Calculated properties

Compound	Symmetry	Case	Theory	Remark	Result
cubic PdSe2 (001) surface	-	12.4 Å slab	PBEsol	doubtful: it includes the strain energy of another functional's geometry	surface energy 0.53 J/m²
In2AlSb3 (100) surface	I-4m2	4.5 Å slab	PBEsol	-	ionization energy 4.87 eV
In2SeS	P63mc	freestanding sheet, 1 layer thick	PBE+D3	doubtful	electron affinity 4.36 eV
orthorhombic NiGe	Pnma	(100) surface, 10.6 Å film	LDA	doubtful: it includes the strain energy of another functional's geometry	surface energy 2.23 J/m²